Computed values

- chalcopyrite GaCuTe₂, As at the Cu position, 1 in 8: r2SCAN meta-GGA substitution energy 2.19 eV
- Ga2Se2Te [I41md], Ge substituting for Se, 1 in 16: PET-MAD-S 1.6 (machine-learned potential) substitution energy 2.61 eV
- HfTe4 [C2/c]: HSE06 hybrid DFT density of states within about 0.4 eV of the Fermi level 0.141 states/eV per atom
- WMo2Si6 [Fmmm], (001) surface, 20.3 Å film: HSE12+SOC (remark: doubtful: it includes the strain energy of another functional's geometry) surface energy 2.58 J/m²
- Al₂Cu₂PtIrTi₂ [P4̄m2], Pb at the Al position, 1 in 8: vdW-DF3-opt2 density of states within about 0.4 eV of the Fermi level 0.504 states/eV per atom
- stibnite Sb2S3 [Pnma], Ni substituting for Sb (5-fold site), 1 in 16: r2SCAN+rVV10 lattice constant a 11.49 Å, lattice constant b 3.800 Å, lattice constant c 11.21 Å, mean distance from the doped site to its 5 nearest neighbours 2.307 Å, change in volume per atom -0.853 %
- MoW₂, (101)-oriented slab, about 12 Å thick ({310} on the underlying cubic axes), with Ta for the outermost W: HSE06 hybrid DFT calculated band gap 0.00 eV
- ZnHg₇AsTe₇ [Cm], middle pair: r2SCAN meta-GGA (remark: doubtful: the reference from which the result counts may be unsound) interaction energy of the pair (negative for attraction) 0.128 eV
- Y2Ir4CuP3 [P-4m2], neutral P vacancy (4-fold site), 40-atom cell, from the pure elements: HSE06 hybrid DFT (remark: doubtful: it includes the strain energy of another functional's geometry) formation energy 3.18 eV
- CuPtLa₂Ge₄ [C2], K at the La position (next to 4 Cu, 10 Ge and 1 Pt), 1 in 8: r2SCAN meta-GGA substitution energy 2.75 eV
- IrCa₂Sr [Cmcm], (001) slab, 13.8 Å film: r2SCAN+SOC density of states within about 0.2 eV of the Fermi level 0.485 states/eV per atom
- SnSSe, Bi at the S position in a sheet, 1 in 12: HSE06 hybrid DFT lattice constant a 3.761 Å, lattice constant b 6.493 Å, height between the outermost atoms 3.703 Å, mean distance from the doped site to its 3 nearest neighbours 3.031 Å, change in area per atom 0.799 %